Computed values

compound  symmetry  system  theory  HSE06+MBD exfoliation energy [meV/Å²]
B9 C2 N9  Cm  scheme: MBD, parts: layers  HSE06+MBD (on r2SCAN+rVV10's structures)  23.4